First-principles data

We ran rVV10 on C2H5N3O3 in Cc and found that its me* is 2.29 m₀.